DFT results

With r2SCAN meta-GGA, we obtain for a single silicon impurity atom in Zr5NbC5 (C2/m) a C-site substitutional solution enthalpy of Si of 0.88 eV, a solution energy of Si on the C site at saturation of 2.50 eV and a Si_C defect relaxation volume ΔV_rel of 12.9 Å^3.
With r2SCAN meta-GGA, we obtain for a single silicon impurity atom in TaNb5C4 (C2/m) a C-site substitutional solution enthalpy of Si of 2.01 eV, a solution energy of Si on the C site at saturation of 3.49 eV and a Si_C defect relaxation volume ΔV_rel of 10.8 Å^3.
Calculations on a single silicon impurity atom in HfNb2C2 (Immm) with r2SCAN meta-GGA yield a C-site substitutional solution enthalpy of Si of 1.76 eV, a solution energy of Si on the C site at saturation of 3.57 eV and a Si_C defect relaxation volume ΔV_rel of 12.1 Å^3.